Simulation summary

Q: What does DFT (r2SCAN) give for YPt4Al [Cmmm, no. 65]?
A: The PDOS(E_F) of yttrium 4d orbitals per eV per atom of Y is 0.31, the PDOS(E_F) of platinum 5d orbitals per eV per atom of Pt is 0.22 and the PDOS(E_F) of aluminum 3p orbitals per eV per atom of Al is 0.17.

Q: What does r2SCAN+rVV10 give for C11H8BrHgI2N3O [C2/m, no. 12]?
A: The mean atoms-in-molecules (AIM) basin volume for Hg is 25.2 Å^3, the mean atoms-in-molecules (AIM) basin volume for C is 9.6 Å^3, the mean atoms-in-molecules (AIM) basin volume for O is 18.5 Å^3, the mean atoms-in-molecules (AIM) basin volume for N is 14.2 Å^3, the mean atoms-in-molecules (AIM) basin volume for H is 6.4 Å^3 and the mean atoms-in-molecules (AIM) basin volume for I is 48.1 Å^3.

Q: What does r2SCAN+U+rVV10 give for CsVBr3 [P6_3/mmc, no. 194]?
A: The mean-field estimate of the ordering temperature is 374 K and the paramagnetic Curie temperature θ_p is -392 K.

Task: estimate the DFT (r2SCAN) result for Mg3ZrZn4 [P4/mmm].
Answer: colour parameter L* 80, redness (a*) 1, CIELAB b* (+ yellow, − blue) 0.00 and C* (CIELAB color) 1

Q: What does DFT (r2SCAN) give for Mn3Fe [P4/mmm, no. 123]?
A: The PDOS(E_F) of manganese 3d orbitals per eV per atom of Mn is 0.34 and the PDOS(E_F) of iron 3d orbitals per eV per atom of Fe is 0.48.

Q: What does r2SCAN+rVV10 give for C12H17NO7 [C2]?
A: The 2p orbital population per N atom (occupied states) is 3.9 and the centroid of the occupied N 2p PDOS (E_VBM = 0) is -5.09 eV.

Q: What does DFT (r2SCAN) give for MoFePt4 [C2/m, no. 12]?
A: The largest spin magnetic moment in an atom-centered sphere is 3.34 μ_B.

Q: What does DFT (r2SCAN) give for NaDy(SO4)2·H2O [P3_121, no. 152] (remark: 4f levels left out)?
A: The linear pressure coefficient of E_g is 77.2 meV/GPa, the theoretical band gap volume deformation potential is -4.97 eV, the theoretical V(∂E_g^dir/∂V) is -5.00 eV and the bulk modulus under hydrostatic loading is 64.4 GPa.